Calculated properties

Calculations on the gas-phase protolysis Si(CH3)3(N(CH3)2) + HCl → SiCl(CH3)3 + HN(CH3)2 with transition-state theory with Eckart tunneling on ωB97M-V//ωB97X-D3(BJ) (remark: this method missed its lab check on rates; overstated, as the saddle lies below the reactants) yield a log10 k at 100 °C (high-pressure limit, k in cm³ molecule⁻¹ s⁻¹) of -16.4, a log10 k at 200 °C (high-pressure limit, k in cm³ molecule⁻¹ s⁻¹) of -15.9, a log10 k at 300 °C (high-pressure limit, k in cm³ molecule⁻¹ s⁻¹) of -15.6 and a log10 k at 400 °C (high-pressure limit, k in cm³ molecule⁻¹ s⁻¹) of -15.4.

With transition-state theory with Eckart tunneling on PBE0-D3(BJ)//ωB97X-D3(BJ), we obtain for the gas-phase reaction Al(CH3CH(CH3)O)(CH3)2 + cyclo[OSiH2OSiH2] → Al(OSiH2OSiH2CH3)(CH3CH(CH3)O)(CH3) (second reactant: a molecular model of a siloxane ring of two Si; surface modeled: silica) (remark: not checked against measurements; overstated, as the saddle lies below the reactants) a log10 k at 100 °C (high-pressure limit, k in cm³ molecule⁻¹ s⁻¹) of -9.6, a log10 k at 200 °C (high-pressure limit, k in cm³ molecule⁻¹ s⁻¹) of -10.6, a log10 k at 300 °C (high-pressure limit, k in cm³ molecule⁻¹ s⁻¹) of -11.5 and a log10 k at 400 °C (high-pressure limit, k in cm³ molecule⁻¹ s⁻¹) of -12.2.

Calculations on the gas-phase silylation Ru(MeCp)2 + SiH4 → Ru(MeCp)(SiH3) + MeCpH (MeCpH: 1-methylcyclopentadiene) with transition-state theory with Eckart tunneling on r²SCAN-D4//ωB97X-D3(BJ) (remark: not checked against measurements; in ωB97M-V at 300 °C it's limited by the products' separation, so only an upper bound) yield a log10 k at 100 °C (high-pressure limit, k in cm³ molecule⁻¹ s⁻¹) of -45.4, a log10 k at 200 °C (high-pressure limit, k in cm³ molecule⁻¹ s⁻¹) of -37.0, a log10 k at 300 °C (high-pressure limit, k in cm³ molecule⁻¹ s⁻¹) of -31.5 and a log10 k at 400 °C (high-pressure limit, k in cm³ molecule⁻¹ s⁻¹) of -27.6.

Calculations on the gas-phase oxygen transfer Ru(chd)(CO)2 + N2O → RuO(chd)(CO)2 + N2 (chd: 1,3-cyclohexadiene) with transition-state theory with Eckart tunneling on ωB97M-V//ωB97X-D3(BJ) (remark: this method missed its lab check on rates; a lower saddle may exist) yield a log10 k at 100 °C (high-pressure limit, k in cm³ molecule⁻¹ s⁻¹) of -30.0, a log10 k at 200 °C (high-pressure limit, k in cm³ molecule⁻¹ s⁻¹) of -26.5, a log10 k at 300 °C (high-pressure limit, k in cm³ molecule⁻¹ s⁻¹) of -24.2 and a log10 k at 400 °C (high-pressure limit, k in cm³ molecule⁻¹ s⁻¹) of -22.5.

Calculations on the gas-phase oxidative addition MoCp(CO)(NO) + CH3OH → MoH(CH3O)Cp(CO)(NO) with transition-state theory with Eckart tunneling on PBE0-D3(BJ)//ωB97X-D3(BJ) (ωB97X-V for some structures) (remark: the same calculation in ωB97M-V missed its lab check on rates; may be far slower at low pressure) yield a log10 k at 100 °C (high-pressure limit, k in cm³ molecule⁻¹ s⁻¹) of -13.3, a log10 k at 200 °C (high-pressure limit, k in cm³ molecule⁻¹ s⁻¹) of -13.7, a log10 k at 300 °C (high-pressure limit, k in cm³ molecule⁻¹ s⁻¹) of -13.8 and a log10 k at 400 °C (high-pressure limit, k in cm³ molecule⁻¹ s⁻¹) of -13.9.

With transition-state theory with Eckart tunneling on CCSD(T)//ωB97X-D3(BJ), we obtain for the gas-phase formation of BCl2OCHO and HCl from BCl3 and HCOOH by protonolysis (remark: the same calculation in ωB97M-V missed its lab check on rates; overstated, as the saddle lies below the reactants) a log10 k at 100 °C (high-pressure limit, k in cm³ molecule⁻¹ s⁻¹) of -14.6, a log10 k at 200 °C (high-pressure limit, k in cm³ molecule⁻¹ s⁻¹) of -14.5, a log10 k at 300 °C (high-pressure limit, k in cm³ molecule⁻¹ s⁻¹) of -14.4 and a log10 k at 400 °C (high-pressure limit, k in cm³ molecule⁻¹ s⁻¹) of -14.3.

Calculations on the gas-phase protolysis In(CH3)3 + HCOOH → In(HCOO)(CH3)2 + CH4 with transition-state theory with Eckart tunneling on r²SCAN-D4//ωB97X-D3(BJ) (remark: the same calculation in ωB97M-V missed its lab check on rates; overstated, as the saddle lies below the reactants) yield a log10 k at 100 °C (high-pressure limit, k in cm³ molecule⁻¹ s⁻¹) of -9.5, a log10 k at 200 °C (high-pressure limit, k in cm³ molecule⁻¹ s⁻¹) of -10.2, a log10 k at 300 °C (high-pressure limit, k in cm³ molecule⁻¹ s⁻¹) of -10.9 and a log10 k at 400 °C (high-pressure limit, k in cm³ molecule⁻¹ s⁻¹) of -11.4.

With transition-state theory with Eckart tunneling on r²SCAN-D4//ωB97X-D3(BJ), we obtain for the gas-phase reaction between ScCl3 and SiH3 yielding ScCl2 and SiH3Cl by abstraction (remark: not checked against measurements; in ωB97M-V at 300 °C it's limited by the products' separation, so only an upper bound; overstated, as the saddle lies below the reactants) a log10 k at 100 °C (high-pressure limit, k in cm³ molecule⁻¹ s⁻¹) of -19.2, a log10 k at 200 °C (high-pressure limit, k in cm³ molecule⁻¹ s⁻¹) of -17.2, a log10 k at 300 °C (high-pressure limit, k in cm³ molecule⁻¹ s⁻¹) of -15.9 and a log10 k at 400 °C (high-pressure limit, k in cm³ molecule⁻¹ s⁻¹) of -15.0.

Calculations on the silylation channel of the gas-phase HfCl4 + SiHCl3 reaction leading to Hf(SiCl3)Cl3 + HCl with transition-state theory with Eckart tunneling on PBE0-D3(BJ)//ωB97X-D3(BJ) (remark: not checked against measurements) yield a log10 k at 100 °C (high-pressure limit, k in cm³ molecule⁻¹ s⁻¹) of -39.7, a log10 k at 200 °C (high-pressure limit, k in cm³ molecule⁻¹ s⁻¹) of -34.4, a log10 k at 300 °C (high-pressure limit, k in cm³ molecule⁻¹ s⁻¹) of -30.8 and a log10 k at 400 °C (high-pressure limit, k in cm³ molecule⁻¹ s⁻¹) of -28.3.

With transition-state theory with Eckart tunneling on CCSD(T)//ωB97X-D3(BJ), we obtain for the gas-phase reaction between PtCl2(CO)2 and CH3 yielding PtCl(CO)2 and CH3Cl by abstraction (remark: not checked against measurements; strong spin-orbit coupling is left out; its basis overbinds saddles with such heavy atoms, so the barrier is probably too low) a log10 k at 100 °C (high-pressure limit, k in cm³ molecule⁻¹ s⁻¹) of -20.7, a log10 k at 200 °C (high-pressure limit, k in cm³ molecule⁻¹ s⁻¹) of -18.9, a log10 k at 300 °C (high-pressure limit, k in cm³ molecule⁻¹ s⁻¹) of -17.7 and a log10 k at 400 °C (high-pressure limit, k in cm³ molecule⁻¹ s⁻¹) of -16.8.

With transition-state theory with Eckart tunneling on r²SCAN-D4//ωB97X-D3(BJ), we obtain for the insertion reaction SiH(CH3)3 + SiH2 → CH3Si(CH3)2SiH3 in the gas phase (remark: the same calculation in ωB97M-V missed its lab check on rates; in ωB97M-V at 300 °C it's limited by collisions, so only an upper bound; a lower saddle may exist; overstated, as the saddle lies below the reactants; may be far slower at low pressure) a log10 k at 100 °C (high-pressure limit, k in cm³ molecule⁻¹ s⁻¹) of -9.3, a log10 k at 200 °C (high-pressure limit, k in cm³ molecule⁻¹ s⁻¹) of -9.3, a log10 k at 300 °C (high-pressure limit, k in cm³ molecule⁻¹ s⁻¹) of -9.2 and a log10 k at 400 °C (high-pressure limit, k in cm³ molecule⁻¹ s⁻¹) of -9.2.

With transition-state theory with Eckart tunneling on r²SCAN-D4//ωB97X-D3(BJ), we obtain for the gas-phase reaction Hf(CH3)2Cp2 + cyclo[CH2SiH2CH2SiH2] → Hf(CH2SiH2CH2SiH2(cyclo[CHCHCHCHCH]))(CH3)2Cp (second reactant: a molecular model of a carbosilane ring of two Si; surface modeled: a low-k organosilicate) (remark: not checked against measurements; another of the model's groups binds in the highest saddle, which may lie too low; part of the path wasn't followed, so the barrier may be higher) a log10 k at 100 °C (high-pressure limit, k in cm³ molecule⁻¹ s⁻¹) of -44.7, a log10 k at 200 °C (high-pressure limit, k in cm³ molecule⁻¹ s⁻¹) of -38.7, a log10 k at 300 °C (high-pressure limit, k in cm³ molecule⁻¹ s⁻¹) of -34.7 and a log10 k at 400 °C (high-pressure limit, k in cm³ molecule⁻¹ s⁻¹) of -31.8.

Calculations on the gas-phase protolysis MoO2Br2 + (CH3)3CNH2 → MoO2((CH3)3CNH)Br + HBr with transition-state theory with Eckart tunneling on PBE0-D3(BJ)//ωB97X-D3(BJ) (remark: the same calculation in ωB97M-V missed its lab check on rates) yield a log10 k at 100 °C (high-pressure limit, k in cm³ molecule⁻¹ s⁻¹) of -19.2, a log10 k at 200 °C (high-pressure limit, k in cm³ molecule⁻¹ s⁻¹) of -18.4, a log10 k at 300 °C (high-pressure limit, k in cm³ molecule⁻¹ s⁻¹) of -17.9 and a log10 k at 400 °C (high-pressure limit, k in cm³ molecule⁻¹ s⁻¹) of -17.5.

Calculations on the gas-phase ligand exchange MoH2Cp2 + SiH3N(CH3)2 → MoH(N(CH3)2)Cp2 + SiH4 with transition-state theory with Eckart tunneling on ωB97M-V//ωB97X-D3(BJ) (remark: not checked against measurements; part of the path wasn't followed, so the barrier may be higher) yield a log10 k at 100 °C (high-pressure limit, k in cm³ molecule⁻¹ s⁻¹) of -50.0, a log10 k at 200 °C (high-pressure limit, k in cm³ molecule⁻¹ s⁻¹) of -42.9, a log10 k at 300 °C (high-pressure limit, k in cm³ molecule⁻¹ s⁻¹) of -38.2 and a log10 k at 400 °C (high-pressure limit, k in cm³ molecule⁻¹ s⁻¹) of -34.9.

Calculations on the gas-phase reaction between HfCl4 and CH3 yielding HfCl3 and CH3Cl by abstraction with transition-state theory with Eckart tunneling on CCSD(T)//ωB97X-D3(BJ) (remark: not checked against measurements; strong spin-orbit coupling is left out; its basis overbinds saddles with such heavy atoms, so the barrier is probably too low) yield a log10 k at 100 °C (high-pressure limit, k in cm³ molecule⁻¹ s⁻¹) of -30.7, a log10 k at 200 °C (high-pressure limit, k in cm³ molecule⁻¹ s⁻¹) of -26.7, a log10 k at 300 °C (high-pressure limit, k in cm³ molecule⁻¹ s⁻¹) of -24.1 and a log10 k at 400 °C (high-pressure limit, k in cm³ molecule⁻¹ s⁻¹) of -22.4.

Calculations on IrCl(CO)3 + SiH4 → IrH(SiH3)Cl(CO)3 (gas phase, oxidative addition) with transition-state theory with Eckart tunneling on r²SCAN-D4//ωB97X-D3(BJ) (remark: the same calculation in ωB97M-V missed its lab check on rates; may be far slower at low pressure) yield a log10 k at 100 °C (high-pressure limit, k in cm³ molecule⁻¹ s⁻¹) of -14.2, a log10 k at 200 °C (high-pressure limit, k in cm³ molecule⁻¹ s⁻¹) of -13.9, a log10 k at 300 °C (high-pressure limit, k in cm³ molecule⁻¹ s⁻¹) of -13.7 and a log10 k at 400 °C (high-pressure limit, k in cm³ molecule⁻¹ s⁻¹) of -13.6.

With transition-state theory with Eckart tunneling on r²SCAN-D4//ωB97X-D3(BJ), we obtain for the gas-phase reaction SiCl3(CH2CH2CH3) + Si(NH2)4 → SiCl2(NH2)(CH2CH2CH3) + SiCl(NH2)3 (second reactant: a molecular model of an amino group; surface modeled: silicon nitride) (remark: not checked against measurements; part of the path wasn't followed, so the barrier may be higher; another path may be far faster) a log10 k at 100 °C (high-pressure limit, k in cm³ molecule⁻¹ s⁻¹) of -25.9, a log10 k at 200 °C (high-pressure limit, k in cm³ molecule⁻¹ s⁻¹) of -23.8, a log10 k at 300 °C (high-pressure limit, k in cm³ molecule⁻¹ s⁻¹) of -22.4 and a log10 k at 400 °C (high-pressure limit, k in cm³ molecule⁻¹ s⁻¹) of -21.4.

With transition-state theory with Eckart tunneling on PBE0-D3(BJ)//ωB97X-D3(BJ), we obtain for the gas-phase ligand exchange Ir(MeCp)(cod) + AlH3 → IrH(cod) + AlH2(MeCp) (cod: 1,5-cyclooctadiene) (remark: not checked against measurements; in ωB97M-V at 300 °C it's limited by the products' separation, so only an upper bound; one step's saddle wasn't found in DFT) a log10 k at 100 °C (high-pressure limit, k in cm³ molecule⁻¹ s⁻¹) of -26.0, a log10 k at 200 °C (high-pressure limit, k in cm³ molecule⁻¹ s⁻¹) of -21.8, a log10 k at 300 °C (high-pressure limit, k in cm³ molecule⁻¹ s⁻¹) of -19.1 and a log10 k at 400 °C (high-pressure limit, k in cm³ molecule⁻¹ s⁻¹) of -17.2.

With transition-state theory with Eckart tunneling on PW6B95-D3(BJ)//ωB97X-D3(BJ), we obtain for the gas-phase silylation Si(CH3)3(N(CH3)2) + Si2H6 → CH3Si(CH3)2SiH3 + SiH3N(CH3)2 (remark: not checked against measurements) a log10 k at 100 °C (high-pressure limit, k in cm³ molecule⁻¹ s⁻¹) of -40.3, a log10 k at 200 °C (high-pressure limit, k in cm³ molecule⁻¹ s⁻¹) of -35.2, a log10 k at 300 °C (high-pressure limit, k in cm³ molecule⁻¹ s⁻¹) of -31.9 and a log10 k at 400 °C (high-pressure limit, k in cm³ molecule⁻¹ s⁻¹) of -29.5.

Calculations on the gas-phase abstraction SiH(CH3)3 + O → SiH(CH2)(CH3)2 + OH with transition-state theory with Eckart tunneling on r²SCAN-D4//ωB97X-D3(BJ) yield a log10 k at 100 °C (high-pressure limit, k in cm³ molecule⁻¹ s⁻¹) of -9.4, a log10 k at 200 °C (high-pressure limit, k in cm³ molecule⁻¹ s⁻¹) of -9.7, a log10 k at 300 °C (high-pressure limit, k in cm³ molecule⁻¹ s⁻¹) of -9.9 and a log10 k at 400 °C (high-pressure limit, k in cm³ molecule⁻¹ s⁻¹) of -10.1.

With transition-state theory with Eckart tunneling on r²SCAN-D4//ωB97X-D3(BJ), we obtain for the addition channel of the gas-phase OsO4 + HCl reaction leading to OsO3(OH)Cl (remark: not checked against measurements; may be far slower at low pressure) a log10 k at 100 °C (high-pressure limit, k in cm³ molecule⁻¹ s⁻¹) of -22.4, a log10 k at 200 °C (high-pressure limit, k in cm³ molecule⁻¹ s⁻¹) of -20.3, a log10 k at 300 °C (high-pressure limit, k in cm³ molecule⁻¹ s⁻¹) of -18.9 and a log10 k at 400 °C (high-pressure limit, k in cm³ molecule⁻¹ s⁻¹) of -17.9.

Calculations on the silylation channel of the gas-phase SiCl(CH3)3 + SiH4 reaction leading to CH3Si(CH3)2SiH3 + HCl with transition-state theory with Eckart tunneling on CCSD(T)//ωB97X-D3(BJ) (remark: not checked against measurements) yield a log10 k at 100 °C (high-pressure limit, k in cm³ molecule⁻¹ s⁻¹) of -48.3, a log10 k at 200 °C (high-pressure limit, k in cm³ molecule⁻¹ s⁻¹) of -40.7, a log10 k at 300 °C (high-pressure limit, k in cm³ molecule⁻¹ s⁻¹) of -35.7 and a log10 k at 400 °C (high-pressure limit, k in cm³ molecule⁻¹ s⁻¹) of -32.2.

Calculations on the gas-phase reaction HfCpCl3 + SiH(OSiH3)3 → HfHCpCl2 + SiCl(OSiH3)3 (second reactant: a molecular model of a hydride; surface modeled: silica) with transition-state theory with Eckart tunneling on ωB97M-V//ωB97X-D3(BJ) (remark: not checked against measurements; another of the model's groups binds in the highest saddle, which may lie too low) yield a log10 k at 100 °C (high-pressure limit, k in cm³ molecule⁻¹ s⁻¹) of -27.5, a log10 k at 200 °C (high-pressure limit, k in cm³ molecule⁻¹ s⁻¹) of -25.4, a log10 k at 300 °C (high-pressure limit, k in cm³ molecule⁻¹ s⁻¹) of -24.0 and a log10 k at 400 °C (high-pressure limit, k in cm³ molecule⁻¹ s⁻¹) of -23.0.

Calculations on the silylation channel of the gas-phase AlF3 + SiH4 reaction leading to Al(SiH3)F2 + HF with transition-state theory with Eckart tunneling on PBE0-D3(BJ)//ωB97X-D3(BJ) (remark: not checked against measurements) yield a log10 k at 100 °C (high-pressure limit, k in cm³ molecule⁻¹ s⁻¹) of -31.5, a log10 k at 200 °C (high-pressure limit, k in cm³ molecule⁻¹ s⁻¹) of -27.3, a log10 k at 300 °C (high-pressure limit, k in cm³ molecule⁻¹ s⁻¹) of -24.6 and a log10 k at 400 °C (high-pressure limit, k in cm³ molecule⁻¹ s⁻¹) of -22.6.